DFT results

## Li2GeVO5 (P4/nmm)
r2SCAN results
shear modulus of elasticity: 56 GPa
tensile modulus: 143 GPa

## Li3OCl (Pm-3m)
r2SCAN results
shear modulus of elasticity: 44 GPa
tensile modulus: 104 GPa

## CoHF3 (P21/c)
r2SCAN+rVV10 results
shear modulus of elasticity: 21 GPa
tensile modulus: 56 GPa

## V2ZnC MAX phase
r2SCAN results
shear modulus of elasticity: 110 GPa
tensile modulus: 273 GPa

## Co2ZnB (C2/m)
r2SCAN+rVV10 results
shear modulus of elasticity: 99 GPa
tensile modulus: 254 GPa

## YIn3Se6 (R3)
r2SCAN results
shear modulus of elasticity: 19 GPa
tensile modulus: 53 GPa

## LaPd2Ge2 (I4/mmm)
r2SCAN results
shear modulus of elasticity: 43 GPa
tensile modulus: 114 GPa

## Sr2La2O5 (R-3m)
r2SCAN results
shear modulus of elasticity: 45 GPa
tensile modulus: 118 GPa